Calculations on a substitutional silicon impurity at the gallium site next to a substitutional lithium impurity at the gallium site in wurtzite gallium nitride (P6_3mc) (charge 0, Cs symmetry, atom: the defect's Si, with 4 N as neighbours) with r²SCAN yield a largest eigenvalue of the on-site force-constant matrix (all other atoms held fixed) of 34.3 eV/Å², an intermediate principal value of the onsite force-constant tensor Φii (all other atoms clamped) of 28.7 eV/Å² and an on-site force constant along the softest direction (all other atoms fixed) of 27.5 eV/Å².
With ωB97X-D3(BJ), we obtain for the gas-phase oxidative addition TaHCp2 + CH4 → TaH2(CH3)Cp2 a Hirshfeld charge at the Ta center of the product of 0.33 e.
With PBEsol with spin-orbit coupling, we obtain for α-In2Se3-type monolayer AlInS3 (S-Al-S-In-S, bottom to top) (polar initial geometry, 4-coordinated metal lower and 6-coordinated metal upper, then relaxed) (remark: not checked against measurements; another form is lower than the polar one) an energy of the valence band top at the Gamma point measured from the vacuum level above of -6.797 eV and a conduction band minimum at M relative to the top vacuum level of -5.238 eV.
Calculations on an O atom (bonded to C, and to Al of the surface; accepting an H bond from O) of intact adsorbed 2,2,6,6-tetramethyl-3,5-heptanedione (enol) on a-Al2O3 functionalized with OH at 7.2 groups/nm² (0.45 nm⁻² coverage) with r2SCAN ΔSCF on r2SCAN+rVV10 geometries (remark: its lab check passed, but had no case like this; one small patch, and a learned potential made the glass; the surface is metastable, as it has a lower form) yield an O 1s BE (vs. E_vac of the adsorbate-free surface, one-point calibration to experiment) of 537.56 eV, an oxygen 1s core-electron binding energy shift (ΔCEBE) from the same level in the substrate of 1.53 eV, an initial-state contribution to the O 1s core-level shift relative to the substrate peak of 1.58 eV and a final-state contribution to the O 1s core-level shift relative to the substrate peak of -0.05 eV.
With HSE06, we obtain for a substitutional bismuth impurity at the boron site in cubic boron arsenide (F-43m) (remark: a further charge may be stable) a most positive stable charge of 2 e and a minimum stable charge state of 0.00 e.
With harmonic transition-state theory on RPBE//rev-vdW-DF2, we obtain for the elementary step Al(CH3)3* → Al(CH3)2* + CH3* over the Al termination of RuAl(100) in the presence of preadsorbed fluorine (13.0 atoms/nm²) (surface cell area 1.07 nm²) (remark: the surface itself rearranges; the layer rearranges into a higher form than its reference, and a lower one may exist; an earlier saddle may be higher) a log10 of the reverse reaction rate per site in s⁻¹ at unit coverages and 300 °C of 4.4.
With harmonic transition-state theory on rev-vdW-DF2, we obtain for the reaction RhCp(CO)2* → RhCp(CO)* + CO* on Rh(111) precovered with 5.7 CO per nm² (surface cell area 1.57 nm²) (remark: this method missed its lab check on clean surfaces' barriers; may be too fast, as any rise to the separated fragments isn't counted) a log10(k1/s⁻¹), forward step, T = 200 °C of 12.4, a log10(k1/s⁻¹), forward step, T = 300 °C of 12.4, a log10(k1/s⁻¹), forward step, T = 400 °C of 12.5 and a log₁₀ of the reaction probability per gas-surface collision at 300 °C, without blocking by the layer of 0.0.
With PBEsol on HSE06 geometries, we obtain for a substitutional osmium impurity at the silicon site in beta-silicon nitride (charge -1, spin 1/2, about Cs symmetry, nucleus: N with 2 Si at 1.67 Å and 1 Os at 1.89 Å, 1.89 Å from the atom with the most spin) a ¹⁴N isotropic hyperfine coupling constant of 6.41 MHz, a ¹⁴N anisotropic hyperfine constant b (A∥ = a + 2b) of 2.92 MHz, a ¹⁴N quadrupole coupling constant e²qQ/h of 0.48 MHz and a local spin population from Voronoi analysis of 0.057 electrons.
Calculations on Nb on Ta's site next to a vacancy of Ta in rock-salt TaC (Fm-3m) (in the lowest form on its migration path) with r²SCAN (remark: a rival form or path lies close; not checked against measurements) yield a lowest eigenvalue of the elastic dipole tensor (positive for lattice expansion) of -4.6 eV, a median of the three elastic dipole tensor eigenvalues (positive when the crystal tends to expand) of -4.0 eV and a largest eigenvalue of the defect force-dipole tensor (positive when the defect expands the lattice) of -4.0 eV.
With RPBE//r2SCAN+rVV10, we obtain for Br-covered Ru(10-10) at a coverage of 13.1 Br atoms/nm², starting from the clean surface (0.92 nm² surface cell) (remark: a rebuilt layer, which a real surface needn't reach; its electronic state is in doubt; r2SCAN+rVV10 missed its lab check on level shifts; r2SCAN+rVV10's magnetism here may be an artefact) a work function (WF) of 5.91 eV and a shift in work function (ΔΦ) caused by the surface modification of 1.34 eV.
With r²SCAN, we obtain for an O atom (bonded to 3 Ga; 3.74 Å from the defect) at interstitial H (charge -1; as a hydroxyl; nearest metals Ga at 2.3 Å, Ga at 2.4 Å, Ga at 2.4 Å, Zn at 2.7 Å and Ga at 3.1 Å) in a-GaZnO (Ga:Zn = 5:1) (remark: such values missed their lab check; a learned potential made the glass; metals trap two of the electrons; includes a lasting rearrangement of the glass) a ¹⁷O NMR quadrupolar coupling parameter C_Q of 6.28 MHz and an asymmetry parameter η of the electric field gradient tensor of 0.75.
Calculations on the reaction Ir(C2H4)2(acac)(g) + 7 O3(g) → Ir(s) + 9 CO(g) + 15/2 H2(g) + 7 O2(g) (acac: acetylacetonate) with ωB97M-V with measured sublimation enthalpies (remark: this method missed its lab check) yield a 298 K reaction enthalpy of -20.52 eV.
Calculations on an O-vacancy–2H complex near the interface of a Si4O5N2 overlayer on Si(001) (0.6 Å from interface 1 on the amorphous Si4O5N2 side) with TASK (remark: one site in one model; one charge is only metastable; the same calculation in HSE06 missed its lab check) yield an ε(+2/+1) − E_VBM, Si of -0.54 eV, an ε(+2/0) − E_VBM, Si of -1.58 eV and an ε(+1/0) − E_VBM, Si of -2.62 eV.
Calculations on an extra Rh atom in amorphous Hf2Si2O5N2 (charge +2, mean over cells' lowest sites) with r²SCAN (remark: this method missed its lab check; a learned potential made the glass) yield a shortest interatomic distance from Rh of 2.08 angstrom.
Calculations on the encounter complex for gas-phase conversion of WO2Cl2 and Al(C2H5)3 into WO2(C2H5)Cl and Al(C2H5)2Cl by ligand exchange (spin multiplicity 1) with ωB97X-D3(BJ) yield a ΔS(298 K, 1 bar) relative to separated reactants of -204.7 J/(mol K), an internuclear distance R(O–Al) of the additional bond between the two reactant fragments of 1.91 angstrom, a MBO(O–Al) for the additional bond between reactants 1 and 2 of 0.53 and a q_Hirshfeld (first reactant fragment) of 0.09 e.
Calculations on a substitutional manganese impurity at the hafnium site in hafnon (hafnium silicate) (charge +1, spin 2, about Cs symmetry, nucleus: O with 1 Si at 1.66 Å and 1 Hf at 2.16 Å, 2.92 Å from the atom with the most spin) with r2SCAN on HSE06 geometries (remark: the ground state is unsure; in a test radical the isotropic part was over 25% off the all-electron value) yield a ¹⁷O Fermi contact term of -19.8 MHz and a ¹⁷O anisotropic hfi parameter (A∥ − a)/2 of -24.3 MHz.
With HSE06, we obtain for interstitial phosphorus in zinc-blende gallium phosphide (F-43m) (spin state with total moment 0 μB for defect charge +1 and 1 μB for defect charge 0, metastable form of the defect at charge +1) a ΔQ in the one-dimensional configuration coordinate diagram (+1/0) of 4.49 amu^½ Å and a maximum atomic displacement between charge states +1 and 0 of 0.35 angstrom.
Calculations on a substitutional germanium impurity at the silicon site in hexagonal pentatitanium trisilicide (P6_3/mcm) (rich limits from the elemental reference phases or the onset of spontaneous vacancy formation, neglecting secondary compound phases) with optB86b-vdW on r2SCAN geometries (remark: not checked against measurements) yield a solution energy of Ge under Ti-rich conditions, relative to bulk Ge of -1.94 eV and a solution energy of Ge under Si-rich conditions, relative to bulk Ge of 0.13 eV.
Calculations on a (001)-oriented ferroelectric KNbO3 film (P4mm) sandwiched between short-circuited nickel-terminated NiAl(001) electrodes (16 cation layers, NbO2 below, KO above, CsCl-type NiAl lattice-matched to the film, abrupt interfaces, monodomain, polarization oriented toward the top interface) with r2SCAN+rVV10 (remark: not checked against measurements) yield an out-of-plane strain ε33 at the film's midplane (reference: bulk at the same in-plane lattice) of -0.1 % and an average out-of-plane polar cation–anion displacement in the bulk of 0.14 angstrom.
With r²SCAN, we obtain for a substitutional silicon impurity at the germanium site next to a substitutional silicon impurity at the germanium site in quartz-type germanium dioxide (charge 0, C1 symmetry, local vibrational mode: the 9th highest of 16, in a phonon gap) (remark: its lab check passed, but had no case like this) an ω_harm of 665 cm^-1, a harmonic vibrational wavenumber with ³⁰Si substituted for ²⁸Si at both Si atoms of the defect of 656 cm^-1 and a harmonic vibrational frequency with ¹⁸O substituted for ¹⁶O at an O site 1.63 Å from the defect Si atom of 657 cm^-1.
Calculations on an oxygen vacancy in rutile (titanium dioxide) (net magnetization 0 μB (q = +2), 1 μB (q = +1)) with HISS (remark: depends on the cell's size; such values missed their lab check) yield a reorganization energy in charge state +2, from the optimized geometry of charge state +1 of 1.11 eV, a SHR in charge state +2, from the geometry of charge state +1 of 20, a 1D effective phonon energy ħΩ, charge +2, +2/+1 CCD of 50 meV and a 1D effective phonon energy ħΩ, charge +1, +2/+1 CCD of 47 meV.
With r²SCAN, we obtain for an O atom (bonded to 1 In, 1 Ga and 1 Zn at 1.84 to 2.13 Å) in amorphous phase of In-Ga-Zn-O with 1:2:1 cation stoichiometry (defect-free quenched configuration #5) (remark: such values missed their lab check; a learned potential made the glass) a ¹⁷O NMR quadrupolar coupling parameter C_Q of 4.69 MHz and an asymmetry parameter η of the electric field gradient tensor of 0.49.
Calculations on the band of the umbrella of CH3 bonded to C (one mode per cell) at the reacting site before the step O-Hf(NEtMe)(OH)2* + H2O → O-Hf(OH)3* + HNEtMe (earlier: Hf(NEtMe)4 binds at O-H and loses NEtMe as HNEtMe, then H2O replaces the grafted group's NEtMe with OH, releasing HNEtMe (twice)) on α-cristobalite SiO2(101) surface with 4.9 single silanol groups per nm² (cell area 1.6 nm²) with rev-vdW-DF2 (remark: such values missed their lab check in r2SCAN+rVV10) yield a harmonic vibrational wavenumber ν̃ of 1350 cm^-1.
Calculations on the band of the symmetric C-H stretch of CH3 bonded to Al (2 modes per cell) at the reacting site before the step O-H* + O-AlMe2* → (O)2AlMe* + CH4 (earlier: AlMe3 monomer binds at O-H and loses Me as CH4) on InGaZnO4 (amorphous, surface OH: 6.9 nm⁻²) (cell area 1.2 nm²) with r2SCAN+rVV10 (remark: one small patch, and a learned potential made the glass; noisy force constants) yield a longitudinal Cartesian force constant between the bonded atoms of 29.2 eV/Å².
Calculations on an ordered monolayer of the phosphonic acid C11H25O4P (R-PO(OH)2 → RPO3H* + ½ H2, R = 11-hydroxyundecyl) on clean tantalum (110) surface (molecular coverage 4.35 nm⁻², 1 per periodic cell) with rev-vdW-DF2 (remark: this kind of calculation missed its lab check) yield a film thickness from the topmost atom of the uncoated substrate to the topmost atom of the monolayer, ignoring hydrogen of 15.3 angstrom.
With HSE06, we obtain for a single Si vacancy in the near-interface region of HfO2 on (001)-oriented Si (0.3 Å into the Si from interface 2, the lower (001) face of Si against HfO2, at a site bonded to 2 O + 2 Si) (remark: one site in one model) an integrated spin density in charge state +2 of 0.00 Bohr magnetons and a shortest O-Si distance across the vacancy in charge state +2 of 1.62 angstrom.
With RPBE, we obtain for P replacing Si at the CoSi2(111)/w-AlN(000-1) coincidence interface (Si-terminated CoSi2, N-terminated AlN) (A = 1.10 nm² per solute, coincidence lattice of 9:13 surface meshes, azimuthal rotation 13.9°, AlN strained by 0.7% and 0.7%) (remark: the same calculation in r2SCAN missed its lab check; an idealized interface, with no sites tried inside the AlN; the conductor would break within itself first) a free-surface minus interface segregation energy per solute atom (Rice-Wang, negative = embrittling), with the solute on the CoSi2 fracture surface of -0.73 eV.
With DD-PBE0 on HSE06 geometries, we obtain for a silicon vacancy next to substitutional tellurium in diamond cubic silicon (Fd-3m) (defect charge 0, total spin 1, approximate point group C3v) (remark: the ground state is unsure) a total spin-up minus spin-down population of the Si atoms of 1.97 electrons and a total spin-up minus spin-down population of the Te atoms of 0.03 electrons.
Calculations on the ligand-exchange equilibrium [Te(C3H2O4)(OH)5]⁻ + C3H4O4 ⇌ [TeO(C3H3O4)2(OH)3]⁻ + H2O in water (ligand, in any protonation state: malonate) with PBE0-D3(BJ)/SMD//B3LYP-D4 with no outer waters (remark: not checked against measurements, and ωB97M-V/SMD's mean absolute error on binding constants is 9.3 log units) yield a log Keq at 25 °C of -5.1.
Calculations on the third intermediate in the aqueous cleavage of the Si-O bond of SiF3-OSiH3 (a cluster model of SiO2) by F⁻ (1 further explicit water, etchant at 1 mol/L, associative path; at this point: adduct) with ωB97M-V/SMD//B3LYP-D4 yield a Wiberg bond index of the Si–O bond to the leaving group of 0.29, an IAO partial charge of the central Si of 1.98 e and an IAO atomic charge on the departing O atom of -0.81 e.
Calculations on AlCl2I* → AlCl2* + I* over the clean Al-terminated D023-ZrAl3(110) surface with optB88-vdW//rev-vdW-DF2 (remark: this method puts whole depositions too far uphill) yield a reaction energy E_rxn, non-interacting separate adsorbates of -0.12 eV.
Calculations on the reaction Ti(N(CH3)2)2Cl2* → Ti(CH3NCH2)(N(CH3)2)Cl2* + H* on Si-terminated C54-TiSi2(111) precovered with 13.9 H per nm² (1.36 nm² cell) with harmonic transition-state theory on RPBE//rev-vdW-DF2 (remark: the surface itself rearranges; may include a further rebuilding of the surface; may be too fast, as any rise to the separated fragments isn't counted; the reactant is unbound in this method, so this means little) yield a log10(k1/s⁻¹), forward step, T = 200 °C of -2.6, a log10(k1/s⁻¹), forward step, T = 300 °C of 0.1 and a log10(k1/s⁻¹), forward step, T = 400 °C of 2.0.